| Compound | Space group | Case | Theory | Remark | Volume [Å³ per atom] |
|---|---|---|---|---|---|
| Ba6PtAs2 | C2/m | - | r2SCAN+rVV10 | - | 49.8 |
| Cd0.133Ge0.867Te | R3m | random substitutional alloy | r2SCAN+rVV10 | The semilocal gap was 0.05 eV narrower at other k-points than at the end members' valleys, so the gap is too wide by about that | 27.3 |
| Ti2.5Hf2.5Si4 | P41212 | random substitutional alloy | r²SCAN | - | 16.5 |
| Sm0.5Hf0.5N | Fm-3m | random substitutional alloy | r²SCAN | - | 13.6 |
| TiS1.515Te0.485 | P-3m1 | random substitutional alloy | r2SCAN+rVV10 | - | 21.8 |
| ZrGa2I6 | R-3 | - | r2SCAN+rVV10 | - | 37.6 |
| ordered Mg0.75Cd0.25Te | P-43m | - | r2SCAN+rVV10 | - | 33.7 |
| Ag2BeSnSe4 | I-4 | - | r2SCAN+rVV10 | - | 24.1 |